DFT results

When LaNi2Zn in P63/mmc is calculated with DFT-PBE, the average volume per atom is 16.6 Å³/atom.

We ran DFT-PBE on Er2YMn2Ge2 in Pbcm and found that its average volume per atom is 20.7 Å³/atom.

We ran SevenNet-0+D3(BJ) (machine-learned potential) on CsKMgSe2 in P-4m2 and found that its average volume per atom is 34.6 Å³/atom.

When PdCoB2 in Pmn21 is calculated with DFT-PBE, the heat of formation is -0.18 eV atom⁻¹.